Computed values

With transition-state theory on rev-vdW-DF2//r2SCAN+rVV10, we obtain for the reaction O-H* + Cu(hfac)2 → O-Cu(hfac)* + Hhfac (Cu(hfac)2 = bis(hexafluoroacetylacetonato)copper) on methylated amorphous SiO2 (a model of SiOCH), with 2.8 Si-CH3 and 1.4 OH per nm² (2.90 nm² cell, gas at 10 Pa) (remark: this method missed its lab check on sticking probabilities; one patch of a glass that a learned potential made; the slab may have a lower form) a log10(net TOF / s⁻¹) at 150 °C, without competing reactions of -5.4, a log10(net TOF / s⁻¹) at 250 °C, without competing reactions of -4.8, a log10(net TOF / s⁻¹) at 350 °C, without competing reactions of -4.4 and a log10(net TOF / s⁻¹) at 450 °C, without competing reactions of -4.1.
Calculations on the reaction SiMe2Cl2 → C2H5Cl2Si* + H* (by C-H scission; SiMe2Cl2 = dichlorodimethylsilane) on pristine Cu(111) (10 Pa gas pressure, 0.88 nm² cell) with transition-state theory on r2SCAN+rVV10 (remark: this method missed its lab check on sticking probabilities; assumes that the H is carried off; with estimated vibrations) yield a log10(net TOF / s⁻¹) at 150 °C, without competing reactions of -9.0, a log10(net TOF / s⁻¹) at 250 °C, without competing reactions of -7.2, a log10(net TOF / s⁻¹) at 350 °C, without competing reactions of -5.9 and a log10(net TOF / s⁻¹) at 450 °C, without competing reactions of -5.0.
Calculations on the reaction O-H* + Ru(dmpd)2 → O-Ru(dmpd)* + Hdmpd (Ru(dmpd)2 = bis(2,4-dimethylpentadienyl)ruthenium) on amorphous Al2O3 surface with an OH density of 7.2 nm⁻² (10 Pa gas pressure, 2.22 nm² cell) with transition-state theory on ωB97M-V//r2SCAN+rVV10 (remark: r2SCAN+rVV10 missed its lab check on sticking probabilities; a lower path may exist; one patch of a glass that a learned potential made; the saddle may be that of another motion; the slab has a lower form) yield a log10(net TOF / s⁻¹) at 150 °C, without competing reactions of -4.3, a log10(net TOF / s⁻¹) at 250 °C, without competing reactions of -3.7, a log10(net TOF / s⁻¹) at 350 °C, without competing reactions of -3.4 and a log10(net TOF / s⁻¹) at 450 °C, without competing reactions of -3.2.
With transition-state theory on optB88-vdW//r2SCAN+rVV10, we obtain for the reaction [C6H6N]* + Si(OH)(OtBu)3 → OH* + [C6H6N]Si(OtBu)3* (Si(OH)(OtBu)3 = tris(tert-butoxy)(hydroxy)silane) at a full inhibitor layer of aniline (bound by aniline → C6H6N* + ½ H2; 2.6 per nm²) on bare Mo(110) (1.54 nm² cell, gas at 10 Pa) (remark: not checked against measurements; the product can fall back, so it assumes a further step that takes 1 s; with estimated vibrations) a log10(net TOF / s⁻¹) at 150 °C, without competing reactions of -19.1, a log10(net TOF / s⁻¹) at 250 °C, without competing reactions of -16.2 and a log10(net TOF / s⁻¹) at 350 °C, without competing reactions of -14.2.
With transition-state theory on r2SCAN+rVV10, we obtain for the reaction [C2H6N]* + RuCpEt(CO)2 → [C2H6N]Ru(C5H5)Et(CO)* + CO (RuCpEt(CO)2 = dicarbonyl(cyclopentadienyl)(ethyl)ruthenium) at a full inhibitor layer of bis(dimethylamino)dimethylsilane (bound by SiMe2(NMe2)2 → SiC4H12N* + C2H6N*; 1.1 per nm²), less one molecule per cell, on bare TiN(100) (1.78 nm² cell, gas at 10 Pa) (remark: not checked against measurements; an unconfirmed saddle; with estimated vibrations) a log10(net TOF / s⁻¹) at 150 °C, without competing reactions of -17.8, a log10(net TOF / s⁻¹) at 250 °C, without competing reactions of -14.8 and a log10(net TOF / s⁻¹) at 350 °C, without competing reactions of -12.7.
Calculations on the reaction Hf(NMe2)4 → C8H23HfN4* + H* (by C-H scission; Hf(NMe2)4 = tetrakis(dimethylamido)hafnium) at a full inhibitor layer of 1-hexene (bound by BuCHCH2 → C6H11* + ½ H2; 3.4 per nm²) on pristine W(110) (10 Pa gas pressure, 1.48 nm² cell) with transition-state theory on r2SCAN+rVV10 (remark: not checked against measurements; assumes that the H is carried off; the inhibitors move aside, over an unknown barrier; with estimated vibrations) yield a log10(net TOF / s⁻¹) at 150 °C, without competing reactions of -14.1, a log10(net TOF / s⁻¹) at 250 °C, without competing reactions of -12.7 and a log10(net TOF / s⁻¹) at 350 °C, without competing reactions of -11.7.
With transition-state theory on rev-vdW-DF2//r2SCAN+rVV10, we obtain for the reaction MoO2Cl2 → MoO2Cl* + Cl* at a full inhibitor layer of (dimethylamino)trimethylsilane (bound by SiMe3(NMe2) + H* → SiC3H9* + C2H7N; 3.1 per nm²) on hydroxylated monoclinic HfO2(-111), with 2.3 terminal OH and 2.3 bridging OH per nm² (1.31 nm² cell, gas at 10 Pa) (remark: not checked against measurements; from a constrained structure, not a true saddle; in the adsorbed product the ligand only bridges to the surface; the product can fall back, so it assumes a further step that takes 1 s; the top may be a constrained point on the way into the layer; the top of the way in, as none of the reaction's own was located; with estimated vibrations) a log10(net TOF / s⁻¹) at 250 °C, without competing reactions of -12.5, a log10(net TOF / s⁻¹) at 400 °C, without competing reactions of -12.7 and a log10(net TOF / s⁻¹) at 550 °C, without competing reactions of -12.7.
Calculations on the reaction [C4H9S]* + HfCl4 → Cl* + [C4H9S]HfCl3 at a full inhibitor layer of butanethiol (bound by BuSH + OH* → C4H9S* + H2O; 3.8 per nm²) on OH-terminated disordered RuO2 layer on Ru(0001) at 3.8 OH/nm², modelling native ruthenium oxide (10 Pa gas pressure, 1.57 nm² cell) with transition-state theory on r2SCAN+rVV10 (remark: not checked against measurements; from a constrained structure, not a true saddle; its electronic state is in doubt; one patch of a glass that a learned potential made; the separated products may be too high; with estimated vibrations) yield a log10(net TOF / s⁻¹) at 150 °C, without competing reactions of -11.2, a log10(net TOF / s⁻¹) at 250 °C, without competing reactions of -6.8 and a log10(net TOF / s⁻¹) at 350 °C, without competing reactions of -4.7.
With transition-state theory on optB88-vdW//r2SCAN+rVV10, we obtain for the reaction C5H13O2Si* + H2O → C5H14O2Si + OH* at a full inhibitor layer of trimethoxy(propyl)silane (bound by Si(nPr)(OMe)3 → SiC5H13O2* + CH3O*; 1.3 per nm²) on bare C54-TiSi2(001) slab (10 Pa gas pressure, 1.57 nm² cell) (remark: r2SCAN+rVV10 missed its lab check on layers' densities and losses; the slab has a lower form) a log10(net TOF / s⁻¹) at 150 °C, without competing reactions of 2.3, a log10(net TOF / s⁻¹) at 250 °C, without competing reactions of 3.6, a log10(net TOF / s⁻¹) at 350 °C, without competing reactions of 3.3 and a log10(net TOF / s⁻¹) at 450 °C, without competing reactions of 3.1.
With transition-state theory on r2SCAN+rVV10, we obtain for the reaction Hf(NMe2)4 → C8H23HfN4* + H* (by C-H scission; Hf(NMe2)4 = tetrakis(dimethylamido)hafnium) at a full inhibitor layer of 1-octanethiol (bound by OctSH → C8H17S* + ½ H2; 5.7 per nm²), less one molecule per cell, on pristine Ru(0001) (10 Pa gas pressure, 1.57 nm² cell) (remark: not checked against measurements; from a constrained structure, not a true saddle; the final products' energy is unknown; the reference layer relaxed to a lower form; with estimated vibrations) a log10(net TOF / s⁻¹) at 150 °C, without competing reactions of -33.6, a log10(net TOF / s⁻¹) at 250 °C, without competing reactions of -28.5 and a log10(net TOF / s⁻¹) at 350 °C, without competing reactions of -24.9.
Calculations on the reaction MoO2Cl2 → MoOCl2* + O* at a full inhibitor layer of pyridine (bound by pyridine → C5H4N* + ½ H2; 5.2 per nm²) on bare c-TaN(100) (distorted) (10 Pa gas pressure, 1.54 nm² cell) with transition-state theory on rev-vdW-DF2//r2SCAN+rVV10 (remark: not checked against measurements; the adsorbed precursor is ionized, so this holds only at about one per cell; the ideal slab's distortion is peculiar to this cell; the product can fall back, so it assumes a further step that takes 1 s; the reference layer relaxed to a lower form; with estimated vibrations) yield a log10(net TOF / s⁻¹) at 250 °C, without competing reactions of -12.0, a log10(net TOF / s⁻¹) at 400 °C, without competing reactions of -11.8 and a log10(net TOF / s⁻¹) at 550 °C, without competing reactions of -12.4.
Calculations on the reaction MoF5* + H2 → MoHF4* + HF on model native oxide of copper, Cu2O(100) with 5.6 bridging OH per nm², holding the surface product of O-H* + MoF6 → O-MoF5* + HF (10 Pa gas pressure, 1.43 nm² cell) with transition-state theory on r2SCAN+rVV10 (remark: not checked against measurements; a lower path may exist; a spin crossing wasn't calculated; other bonds change too; the precursor's own reaction is doubtful; the saddle covers only part of the step) yield a log10(net TOF / s⁻¹) at 150 °C, without competing reactions of -13.8, a log10(net TOF / s⁻¹) at 250 °C, without competing reactions of -10.0, a log10(net TOF / s⁻¹) at 350 °C, without competing reactions of -7.4 and a log10(net TOF / s⁻¹) at 450 °C, without competing reactions of -5.6.
Calculations on the reaction O-H* + Ru(tmm)(CO)3 → O-Ru(CO)3(tmm·H)* (Ru(tmm)(CO)3 = tricarbonyl(trimethylenemethane)ruthenium) at a full inhibitor layer of ethanol (bound by EtOH + OH* → C2H5O* + H2O; 3.4 per nm²), less one molecule per cell, on amorphous MoO3, OH coverage 4.1 nm⁻² (native MoOx model) (10 Pa gas pressure, 1.46 nm² cell) with transition-state theory on r2SCAN+rVV10 (remark: not checked against measurements; a higher saddle may lie on the way; a structure isn't fully relaxed; from a constrained structure, not a true saddle; one patch of a glass that a learned potential made; the product can fall back, so it assumes a further step that takes 1 s; with estimated vibrations) yield a log10(net TOF / s⁻¹) at 150 °C, without competing reactions of -0.7, a log10(net TOF / s⁻¹) at 250 °C, without competing reactions of -2.8 and a log10(net TOF / s⁻¹) at 350 °C, without competing reactions of -4.5.
With transition-state theory on rev-vdW-DF2//r2SCAN+rVV10, we obtain for the reaction N-H* + Ru(dmbd)(CO)3 → N-Ru(CO)3(dmbd·H)* (Ru(dmbd)(CO)3 = tricarbonyl(2,3-dimethylbutadiene)ruthenium) on a-Si3N4 (F: 4.3 nm⁻², NH: 4.3 nm⁻²) (10 Pa gas pressure, 1.16 nm² cell) (remark: this method missed its lab check on sticking probabilities; its edge-sharing tetrahedra may be unusually reactive; one patch of a glass that a learned potential made; the product can fall back, so it assumes a further step that takes 1 s; the slab has a lower form; with estimated vibrations) a log10(net TOF / s⁻¹) at 150 °C, without competing reactions of -16.2, a log10(net TOF / s⁻¹) at 250 °C, without competing reactions of -14.9, a log10(net TOF / s⁻¹) at 350 °C, without competing reactions of -15.0 and a log10(net TOF / s⁻¹) at 450 °C, without competing reactions of -15.0.
Calculations on the reaction Ru(tmm)(CO)3 → RuC7H6O3* (in which the surface's O-H bond parts; Ru(tmm)(CO)3 = tricarbonyl(trimethylenemethane)ruthenium) at a full inhibitor layer of (dimethylamino)trimethylsilane (bound by SiMe3(NMe2) + H* → SiC3H9* + C2H7N; 2.8 per nm²), less one molecule per cell, on hydroxyl-covered wurtzite ZnO(0001) (bridging OH coverage 5.6 nm⁻²) (10 Pa gas pressure, 1.44 nm² cell) with transition-state theory on rev-vdW-DF2//r2SCAN+rVV10 (remark: not checked against measurements; other bonds change too; the polar slab has an unscreened field; the product can fall back, so it assumes a further step that takes 1 s; with estimated vibrations) yield a log10(net TOF / s⁻¹) at 150 °C, without competing reactions of -5.5, a log10(net TOF / s⁻¹) at 250 °C, without competing reactions of -7.4 and a log10(net TOF / s⁻¹) at 350 °C, without competing reactions of -8.6.
Calculations on the reaction [C4H9O3P]H* + HfCl4 → [C4H9O3P]HfCl3* + HCl at a full inhibitor layer of butylphosphonic acid (bound by BuPO3H2 + OH* → PC4H10O3* + H2O; 1.4 per nm²), less one molecule per cell, on amorphous WO3, OH coverage 4.1 nm⁻² (native WOx model) (10 Pa gas pressure, 1.46 nm² cell) with transition-state theory on rev-vdW-DF2//r2SCAN+rVV10 (remark: not checked against measurements; one patch of a glass that a learned potential made; with estimated vibrations) yield a log10(net TOF / s⁻¹) at 150 °C, without competing reactions of 4.2, a log10(net TOF / s⁻¹) at 250 °C, without competing reactions of 4.1 and a log10(net TOF / s⁻¹) at 350 °C, without competing reactions of 4.0.
With transition-state theory on rev-vdW-DF2//r2SCAN+rVV10, we obtain for the reaction N-H* + Ru(EtCp)2 → N-Ru(EtCp)* + EtCpH (Ru(EtCp)2 = bis(ethylcyclopentadienyl)ruthenium) at a full inhibitor layer of (dimethylamino)trimethylsilane (bound by SiMe3(NMe2) + H* → SiC3H9* + C2H7N; 2.5 per nm²) on NH2/OH/NH-terminated amorphous Si2N2O (1.7, 3.4 and 3.4 groups/nm², respectively) (10 Pa gas pressure, 1.18 nm² cell) (remark: not checked against measurements; a higher saddle may lie on the way; from a constrained structure, not a true saddle; its edge-sharing tetrahedra may be unusually reactive; one patch of a glass that a learned potential made; the slab has a lower form; with estimated vibrations) a log10(net TOF / s⁻¹) at 150 °C, without competing reactions of -36.1, a log10(net TOF / s⁻¹) at 250 °C, without competing reactions of -29.5 and a log10(net TOF / s⁻¹) at 350 °C, without competing reactions of -25.0.
With transition-state theory on r2SCAN+rVV10, we obtain for the reaction Si-H* + Hf(MeCp)2Me(OMe) → Si-Hf(MeCp)2(OMe)* + CH4 (Hf(MeCp)2Me(OMe) = methoxo(methyl)bis(methylcyclopentadienyl)hafnium) on Si(100)-(2×1), with one NH2 and one H on each dimer, and every NH2 on the same side of the row (1.18 nm² cell, gas at 10 Pa) (remark: this method missed its lab check on sticking probabilities; crowded by its periodic images; with estimated vibrations) a log10(net TOF / s⁻¹) at 150 °C, without competing reactions of -13.1, a log10(net TOF / s⁻¹) at 250 °C, without competing reactions of -11.4, a log10(net TOF / s⁻¹) at 350 °C, without competing reactions of -10.2 and a log10(net TOF / s⁻¹) at 450 °C, without competing reactions of -9.3.
With transition-state theory on r2SCAN+rVV10, we obtain for the reaction Ru(C5H5)(C5H4)* + H2 → RuH(C5H4)* + CpH on wurtzite CoO(0001) with 5.7 bridging OH per nm² (a model of cobalt's native oxide), carrying the product of RuCp2 → C10H9Ru* + H* (by C-H scission, and then H2O leaves to the gas, taking the surface's OH with it) (10 Pa gas pressure, 1.40 nm² cell) (remark: not checked against measurements; the precursor's own reaction is doubtful) a log10(net TOF / s⁻¹) at 150 °C, without competing reactions of -25.0, a log10(net TOF / s⁻¹) at 250 °C, without competing reactions of -18.8, a log10(net TOF / s⁻¹) at 350 °C, without competing reactions of -14.5 and a log10(net TOF / s⁻¹) at 450 °C, without competing reactions of -11.5.